Calculated properties

binary-encounter-Bethe (BEB) theory on Hartree-Fock orbitals with an ωB97M-V threshold gives gaseous InCpMe (name: (cyclopentadienyl)(methyl)indium) (remark: this method missed its lab check) a maximum total EI cross section of 18.6 Å². r²SCAN predicts that an O atom (bonded to 2 In, 1 Ga and 1 Zn; 3.52 Å from the defect) at an O vacancy with one H 2.6 Å away (charge -1; as H on metal; the missing O was bonded to 3 In and 1 Zn; the metals nearest to the vacant site are Ga at 1.7 Å, In at 1.7 Å, In at 2.5 Å, In at 2.9 Å and Zn at 3.2 Å) in amorphous In-Ga-Zn oxide (In:Ga:Zn = 4:1:1) (remark: not checked against measurements; a learned potential made the glass; metals trap two of the electrons, and in HSE06 such forms are almost never as stable as charge +1; without the cell's charged background, about 0.2 eV higher per unit of positive charge; with the core hole its sign may differ) has an initial-state O 1s core-level shift (CLS) from the mean O binding energy in the defect-free film of -0.08 eV and an initial-state ΔBE(O 1s) vs. the same atom without the defect of 0.18 eV. HISS gives Ti on the La site (Ti(La)) in A-lanthanum(III) oxide (spin magnetic moments of 0 and 1 μB in charge states -1 and -2, respectively) (remark: the spin is unsure; a lower electronic state was found) a configuration-coordinate difference ΔQ between the q = -1 and q = -2 equilibrium geometries of 2.84 amu^½ Å and a largest atom displacement on changing charge state, -1/-2 of 0.29 Å. r²SCAN predicts that Si on the Al site (Si(Al)) in Al3Ni2 [P-3m1, #164] (lowest of the nonequivalent sites, elemental-reference or zero-vacancy-energy bounds for the rich limits, equilibrium with other compounds disregarded) (remark: not checked against measurements) has a Si impurity formation energy in the Ni-rich limit, referenced to bulk Si of -0.98 eV and a Si impurity formation energy in the Al-rich limit, referenced to bulk Si of 0.08 eV. PBEsol ΔSCF on HSE06 geometries predicts that an Al atom (bonded to 4 O at 1.71 to 1.83 Å; 3.0 Å from the defect's centre; 5.4 Å into the amorphous Al2O3 from the interface) at an O vacancy (charge 0; 5.2 Å into the amorphous Al2O3 from the interface) in a stack of amorphous Al2O3 on an amorphous SiO2 substrate (remark: atoms' shifts narrowly missed their lab check; one small model of the interface; the frozen core made Al's shifts 12% off in test molecules) has a XPS binding-energy shift of Al 2p from the same atom's defect-free value of -0.23 eV, a ΔEB^initial(Al 2p) vs. the same atom without the defect of -0.07 eV and a core-hole screening contribution to the Al 2p shift with respect to the same atom in the absence of the defect of -0.16 eV. r2SCAN+rVV10 gives one H2O molecule in amorphous SnO2 (at one cell's lowest site, centred 1.72 Å from the nearest atom of the undisturbed glass, closest contact H to O 1.38 Å, at rest) (remark: a learned potential made the glass; bonds of the glass change; for the intact gas, which may also react with the glass) a net Bader charge on the molecule of 0.02 e, a max. bond length (molecule) of 1.075 Å, a maximum host-atom displacement of 1.01 Å, a strain energy of the glass network of 1.09 eV and a residual strain energy after gas removal of 0.04 eV. r2SCAN+rVV10//rev-vdW-DF2 predicts that solid Sn2(OiPr)2Cl2 (molecular crystal, space group P21/c, 2 formula units per primitive cell) (remark: the same calculation in rev-vdW-DF2 missed its lab check on differences between like compounds; melting and decomposition are ignored; the molecule's bonding changes as it leaves the crystal) has a log₁₀[p_vap(125 °C)/Pa] of 0.1. HISS predicts that a regular Zn atom (as a self-trapping site) near the interface of amorphous HfO2 on amorphous InGaZn4O7 (6.8 Å into the amorphous InGaZn4O7 from interface 1, at a site bonded to 4 O, Fermi level at the VBM of amorphous InGaZn4O7) (remark: one site in one model; not checked against measurements) has an E_form in charge state q = 0, referenced to the as-built neutral configuration of 0.00 eV. harmonic transition-state theory on rev-vdW-DF2 predicts that the reaction CH3CH(CH3)NC(CH3)NC(CH3)CH3* → CH3CH(CH3)NC(CH3)N* + CH3CCH3* on Al/Cu-terminated θ-CuAl2(101) (remark: this method missed its lab check on barriers) has a log10 kf(200 °C) in s⁻¹ of 4.4, a log10 kf(300 °C) in s⁻¹ of 6.1, a log10 kf(400 °C) in s⁻¹ of 7.3, a log10 of the site-normalized backward rate constant in s⁻¹ at unit coverages, 300 °C of 3.5 and a log10 γ at 300 °C, γ = reaction probability per gas-surface collision of 0.0. TASK predicts that the Si vacancy plus 3 H near the interface of SiO2 on Si(001), structural model 2 (d_int = 2.7 Å (in Si, from interface #1)) (remark: one site in one model; one charge is only metastable; includes a wider rearrangement of the stack; the same calculation in HSE06 missed its lab check) has an Et − Ev (0/-1), Si of 1.05 eV. r²SCAN gives an In atom (bonded to 6 O; 3.28 Å from the defect) at an O vacancy holding one H (charge -1; as H on metal; the missing O was bonded to 1 In, 1 Ga and 1 Zn; nearest metals Ga at 1.5 Å, In at 1.9 Å, Zn at 2.4 Å, Ga at 3.4 Å and Ga at 3.6 Å) in amorphous In-Ga-Zn oxide (In:Ga:Zn = 2:1:1) (remark: not checked against measurements; a learned potential made the glass; it may ionize in a larger cell; metals trap two of the electrons, and in HSE06 such forms are almost never as stable as charge +1; without the cell's charged background, about 0.2 eV higher per unit of positive charge; with the core hole its sign may differ) an initial-state In 1s core-level shift (CLS) from the mean In binding energy in the defect-free film of 0.48 eV and an initial-state ΔBE(In 1s) vs. the same atom without the defect of 0.02 eV. r2SCAN molecular dynamics predicts that one impact of a neutral 5 eV F atom on monolayer hexagonal BN (h-BN), freestanding (incident along the normal, on a line that passes 0.71 Å from B at the top and 0.73 Å from N at the top, slab at 0 K) (remark: one trajectory, not a mean) has a max. F depth relative to the highest host atom (positive below, negative above) of -1.09 Å, a shortest distance reached between the projectile and any boron atom of 1.22 Å, a shortest distance reached between the projectile and any nitrogen atom of 1.56 Å, a maximum recoil energy of any B target atom of 0.82 eV and a maximum recoil energy of any N target atom of 2.90 eV.